DFT results

DFT (PBEsol) gives the band of the antisymmetric Si-O stretch of O bonded to two Si (one mode per cell) at the reacting site before the step O-SiMe3* + MgCp2 → O-Mg(C5H5)* + Si(C5H5)Me3 (earlier: SiMe3(NMe2) binds at O-H and loses NMe2 as HNMe2) on SiO₂(101) (α-cristobalite, 4.9 single silanols/nm²) (1.6 nm² cell) (remark: such values missed their lab check in r2SCAN+rVV10) a harmonic vibrational frequency of 1055 cm^-1.